* Pd5AgAu3In [C2/m]: r²SCAN total magnetic moment per atom 0.00 μ_B/atom
* NiPdP$_4$ [P2$_1$/c]: r2SCAN+rVV10 total magnetic moment per atom 0.00 μ_B/atom
* Cs3HgInTeS3 [P21/c]: r²SCAN total magnetic moment per atom 0.00 μ_B/atom
* SrBiNiTaO$_6$ [Pc]: HSE06 total magnetic moment per atom 0.00 μ_B/atom
* Sc$_4$Rh$_3$Sn [P4/mmm]: r²SCAN total magnetic moment per atom 0.00 μ_B/atom
* SnOF2 [C2/c]: r2SCAN+rVV10 total magnetic moment per atom 0.00 μ_B/atom
* Th$_2$Ru$_2$In [P4/mbm]: PBEsol total magnetic moment per atom 0.00 μ_B/atom
* AgRh$_2$F$_7$ [Imma]: r²SCAN total magnetic moment per atom 0.00 μ_B/atom
* Ba3Y2Zr2Si16N28 [Pm]: r²SCAN total magnetic moment per atom 0.00 μ_B/atom
* Sr$_4$Bi$_2$O [I4/mmm]: SCAN total magnetic moment per atom 0.00 μ_B/atom
* SrSnAs$_2$ [C2/c]: r2SCAN+rVV10 total magnetic moment per atom 0.00 μ_B/atom
* YPd$_4$Cu [I4/mmm]: r²SCAN total magnetic moment per atom 0.00 μ_B/atom
* TaReIrAl [F$\bar{4}$3m]: r²SCAN total magnetic moment per atom 0.00 μ_B/atom
* SbTe$_2$ [P3m1]: r2SCAN+D4 total magnetic moment per atom 0.00 μ_B/atom
* In$_2$V$_3$Cl$_8$ [C2/m]: r2SCAN+rVV10 total magnetic moment per atom 0.00 μ_B/atom
* RbGa$_3$O$_5$ [R$\bar{3}$c]: r²SCAN total magnetic moment per atom 0.00 μ_B/atom
* Zr$_2$(CN$_2$)N$_2$ [P2$_1$/c]: r²SCAN total magnetic moment per atom 0.00 μ_B/atom
* P$_{15}$S$_2$ [P$\bar{1}$]: r2SCAN+rVV10 total magnetic moment per atom 0.00 μ_B/atom
* ordered CaTe$_{0.8}$S$_{0.2}$ [R$\bar{3}$m]: r2SCAN+rVV10 total magnetic moment per atom 0.00 μ_B/atom
* Nb$_4$C$_3$Sb$_2$ [P$\bar{3}$m1]: r2SCAN+rVV10 total magnetic moment per atom 0.00 μ_B/atom
* high-pressure clinoenstatite (MgSiO3) [C2/c]: HSE06 total magnetic moment per atom 0.00 μ_B/atom
* Ru2Rh2Al3Sn2 [I4/mmm]: r²SCAN total magnetic moment per atom 0.00 μ_B/atom
* NiB [Pnma]: r²SCAN total magnetic moment per atom 0.00 μ_B/atom
* Ca$_4$SnO$_2$ [Pnma]: r²SCAN (remark: the magnetic order is undecided) total magnetic moment per atom 0.11 μ_B/atom
* ScTaGe [I4/mmm]: r²SCAN (remark: the magnetic order is undecided) total magnetic moment per atom 0.00 μ_B/atom
* BaMg$_2$As$_2$ [I4/mmm]: r²SCAN total magnetic moment per atom 0.00 μ_B/atom
* RbCdF3 [I4/mcm]: r²SCAN total magnetic moment per atom 0.00 μ_B/atom
* Rh$_5$IrAs$_3$ [Imm2]: r²SCAN total magnetic moment per atom 0.00 μ_B/atom
* LaNb$_2$Al$_4$ [I4/mmm]: r²SCAN total magnetic moment per atom 0.00 μ_B/atom
* BaMn15S16 [R-3m]: HSE06 total magnetic moment per atom 0.16 μ_B/atom
* CaMgSn$_2$N$_4$ [R$\bar{3}$m]: r2SCAN+rVV10 total magnetic moment per atom 0.00 μ_B/atom
* Li$_2$SrSiO$_4$ (lithium strontium orthosilicate) [Ama2]: HSE06 total magnetic moment per atom 0.00 μ_B/atom